Simulation summary

With PBEsol+DMFT, we obtain for Nb3Au5 [P4/mmm] a largest local d moment surviving at long times in the paramagnet of 0.397 Bohr magnetons, a maximum instantaneous local moment of a d shell of 1.835 Bohr magnetons and a QP mass enhancement of 1.235.

Calculations on GaAl6P4As3 [R3m] with HSE06 yield a calculated band-gap energy of 2.06 eV.